Calculated properties

We ran DD-r²SCAN on the C(O)-H(i) complex in ZrHfO4 [No. 7] (O site, 1 Hf + 2 Zr neighbours at a mean 2.11 Å, net moment 0 μB at charge +3 and 1 μB at charge +2, metastable form at charge +2) (remark: it has rearranged away from the named sites; one charge is never the lowest (negative U); such values missed their lab check) and found that its photon energy of vertical emission on electron capture at charge +3, if radiative is 0.52 eV and its vertical excitation energy from the defect level to the CBM, initial charge state +2 is 5.69 eV.

We ran LAK on r²SCAN geometries on an In atom (neighbours O at 2.00, 2.06, 2.12 and 2.13 Å; nearest metal In at 3.20 Å; 2.42 Å from the defect) at an O vacancy holding one H (charge 0; as H on metal; the missing O was bonded to 3 In; nearest metals In at 2.2 Å, In at 2.3 Å, In at 2.4 Å, Zn at 3.2 Å and In at 3.7 Å) in reduced-density amorphous InGaZnO4 (ρ = 4.75 g cm⁻³) (remark: a learned potential made the glass; it may ionize in a larger cell; this form is never the stable one in HSE06) and found that its s-channel spin population in the atom's projector augmented-wave sphere is -0.005 electrons, its p contribution to the atom's net spin in its projector augmented-wave (PAW) sphere is -0.008 electrons and its net spin of d character in the atom's projector augmented-wave sphere is 0.003 electrons.